Simulation summary

crystal  symmetry  case  method  remark  formation energy [eV]
Y3GeTe2  No. 71  neutral Y monovacancy (VY) (site 1 of 2), supercell size: 30 atoms, reference: pure elements  DFT-r2SCAN  -  2.42
MnK6Te4  No. 186  neutral Te monovacancy (VTe) (7-fold site), supercell size: 44 atoms, reference: pure elements  DFT-PBEsol  -  3.70
Co4HfY  No. 216  neutral Co on the Hf site (CoHf), supercell size: 24 atoms, reference: pure elements  DFT-PBEsol  -  1.47
SnZrHf  No. 62  neutral Sn monovacancy (VSn), supercell size: 24 atoms, reference: pure elements  DFT-HSE06  doubtful: it includes the strain energy of another functional's geometry  3.89
TlRuOCl4  -  neutral Cl monovacancy (VCl) in a sheet, supercell size: 28 atoms, reference: pure elements  DFT-r2SCAN  -  1.39
Bi2OS2  Cmc21  neutral Bi vacancy (4-fold site), 30-atom cell, from the pure elements  DFT-r2SCAN  -  3.65
Sc4Au2AgGa  R-3m  neutral Ag vacancy, 32-atom cell, from the pure elements  DFT-r2SCAN  -  0.96
Ir2TiCaGe  No. 119  neutral Ti monovacancy (VTi), supercell size: 25 atoms, reference: pure elements  MS0  doubtful: it includes the strain energy of another functional's geometry  3.14
In3AuPd4  No. 123  neutral In on the Pd site (InPd) (site 2 of 2), supercell size: 32 atoms, reference: pure elements  DFT-r2SCAN  -  1.31
HfTi5C3N3  P4mm  neutral C vacancy (site 3 of 3), 48-atom cell, from the pure elements  DFT-r2SCAN  -  1.30
Al2InYN4  No. 82  neutral In monovacancy (VIn), supercell size: 40 atoms, reference: pure elements  TM  doubtful: it includes the strain energy of another functional's geometry  5.08
CrCdTlCl6  No. 149  neutral Cd on the Cl site (CdCl), supercell size: 27 atoms, reference: pure elements  MACE-MPA-0 (machine-learned potential)  -  2.65
AlNb4B  No. 124  neutral B on the Al site (BAl), supercell size: 24 atoms, reference: pure elements  DFT-HSE06  doubtful: it includes the strain energy of another functional's geometry  0.61
NbMo6  R-3  neutral O interstitial, 35-atom cell, Nb-rich  DFT-PBEsol  -  -0.25
ordered In0.6Al0.4N  No. 166  neutral In monovacancy (VIn) (site 2 of 2), supercell size: 40 atoms, reference: pure elements  SevenNet-0+D3(BJ) (machine-learned potential)  -  1.47
AlYSi  No. 157  neutral B interstitial (B(i)), supercell size: 27 atoms, reference: pure elements  r2SCAN-L  doubtful: it includes the strain energy of another functional's geometry  0.44
GaTi4SiC2  No. 187  neutral Si on the C site (SiC), supercell size: 32 atoms, reference: pure elements  DFT (LDA)  doubtful: it includes the strain energy of another functional's geometry  3.24
InGaAl4As6  Cm  neutral As vacancy (site 2 of 6), 36-atom cell, from the pure elements  DFT (LDA)  doubtful: it includes the strain energy of another functional's geometry  3.50
Mg4BaGe3  No. 123  neutral Mg monovacancy (VMg), supercell size: 32 atoms, reference: pure elements  optB88-vdW  doubtful: it includes the strain energy of another functional's geometry  1.08
PdSr2Ge2  No. 12  neutral Ge monovacancy (VGe) (9-fold site), supercell size: 30 atoms, reference: pure elements  PET-OMat-S (machine-learned potential)  -  1.35
Al4Pd3Y2Mg  No. 115  neutral Y monovacancy (VY), supercell size: 40 atoms, reference: pure elements  DFT-HSE06  doubtful: it includes the strain energy of another functional's geometry  3.86
ScAlN2  Cm  neutral Sc vacancy (site 3 of 3), 36-atom cell, from the pure elements  DFT-PBEsol  -  8.68
Ta5W3  P4/mmm  neutral Ta vacancy (site 1 of 3), 32-atom cell, Ta-rich  DFT-PBEsol  -  5.20
AlCdLa3S7  No. 173  neutral Li interstitial (Li(i)), supercell size: 24 atoms, reference: pure elements  r2SCAN+SOC  doubtful: it includes the strain energy of another functional's geometry  0.24
FeRh2S4  I41/amd  neutral C interstitial, 28-atom cell, from the pure elements  mBEEF  doubtful: it includes the strain energy of another functional's geometry  1.82
Sn7SiGe8  P1  neutral Si-on-Sn antisite (site 1 of 7), 32-atom cell, from the pure elements  AM05  doubtful: it includes the strain energy of another functional's geometry  0.34
Ti2CuAl  P3m1  neutral Ti vacancy (site 4 of 4), 32-atom cell, from the pure elements  DFT-r2SCAN  -  1.23
CuInAl4O8  F-43m  neutral O vacancy (next to 3 Al and 1 Cu), 28-atom cell, from the pure elements  DFT (LDA)  doubtful: it includes the strain energy of another functional's geometry  5.65
InCu2O4  No. 88  neutral He interstitial (He(i)), supercell size: 28 atoms, reference: pure elements  DFT-PBEsol  doubtful  2.69
RuNbK2O6  No. 225  neutral O monovacancy (VO), supercell size: 30 atoms, reference: pure elements  DFT-HSE06  doubtful: it includes the strain energy of another functional's geometry  1.83
InAg5F8  No. 82  neutral native F interstitial (F(i)), supercell size: 28 atoms, reference: pure elements  optB88-vdW  doubtful: it includes the strain energy of another functional's geometry  -0.61
ordered In0.25Ga0.5Al0.25P  No. 156  neutral Ga monovacancy (VGa) (site 1 of 2), supercell size: 32 atoms, reference: pure elements  DFT-HSE06  doubtful: it includes the strain energy of another functional's geometry  5.07